Simulation summary

compound  symmetry  system  functional  remark  result
CoTaSe2Te2  P-6m2, No. 187  -  DFT-LDA  -  electronic density of states near the Fermi level (within about 0.2 eV) 0.867 states/eV per atom
AgAuSe  Cmcm, No. 63  -  optB88-vdW  doubtful: it relaxed to a cell whose proportions differ from the given one's by over 8%  incompressibility 48 GPa
rutile-type CaBr2  P4_2/mnm, No. 136  -2% strain applied along the [110] axis  DFT (PBE)  -  computed band gap 4.44 eV
1T-NbTe2  P-3m1, No. 164  -  PBE+D3(BJ)  -  electronic density of states near the Fermi level (within about 0.2 eV) 0.669 states/eV per atom; mean carrier speed at the Fermi energy 4.498 10⁵ m/s; Voigt–Reuss–Hill shear modulus 34.68 GPa; isotropic Young's modulus in the Voigt–Reuss–Hill (VRH) scheme 83.90 GPa; elastic tensor component C11 123.5 GPa; elastic tensor component C12 26.41 GPa
ScInGaN3  P3m1, No. 156  +2.25% strain applied along the [1-100] axis  DFT (PBE)  doubtful  static relative permittivity 13.9
Ti6Ni7Ga16  Fm-3m, No. 225  -  DFT (PBE)  -  V/N 14.5 Å³ per atom
HfZr3S8  I-42m  at 1.5 GPa  HSE06@PBE  -  computed direct band gap 2.129 eV
Al4TeSe2S  P3m1  on the lattice of Ga4TeSe2S  r2SCAN+D3(BJ)  -  Voigt–Reuss–Hill shear modulus 21.49 GPa; isotropic Young's modulus in the Voigt–Reuss–Hill (VRH) scheme 53.84 GPa; elastic tensor component C11 97.71 GPa; elastic tensor component C12 27.00 GPa; elastic tensor component C13 13.77 GPa